DFT results

- GdMn4Al8 (I4/mmm), recoil-free γ-ray resonance absorption by gadolinium-155: r2SCAN meta-GGA isomer shift δ at the Gd site referred to a source embedded in SmPd3 0.47 mm/s, quadrupolar coupling constant at the Gd nucleus 4.25 mm/s, Gd-site V_zz 9.66 ×10²¹ V/m², asymmetry parameter of the electric field gradient at Gd 0.00
- Gd2Ni2Cu (Immm), recoil-free γ-ray resonance absorption by gadolinium-155: r2SCAN meta-GGA isomer shift δ at the Gd site referred to a source embedded in SmPd3 0.06 mm/s, quadrupolar coupling constant at the Gd nucleus 4.06 mm/s, Gd-site V_zz 9.23 ×10²¹ V/m², asymmetry parameter of the electric field gradient at Gd 0.21
- GdBi2O4F (P4/mmm), 155Gd Mössbauer spectrum: r2SCAN meta-GGA isomer shift δ at the Gd site referred to a source embedded in SmPd3 0.51 mm/s, quadrupolar coupling constant at the Gd nucleus -4.40 mm/s, Gd-site V_zz -9.99 ×10²¹ V/m², asymmetry parameter of the electric field gradient at Gd 0.00
- GdNi5Si3 (Pnma), recoil-free γ-ray resonance absorption by gadolinium-155: r2SCAN meta-GGA isomer shift δ at the Gd site referred to a source embedded in SmPd3 0.45 mm/s, quadrupolar coupling constant at the Gd nucleus 2.11 mm/s, Gd-site V_zz 4.80 ×10²¹ V/m², asymmetry parameter of the electric field gradient at Gd 0.09